First-principles data

## orthorhombic CuGeScTe3 (#63)
HSE06 results
computed band gap with spin-orbit coupling: 0.00 eV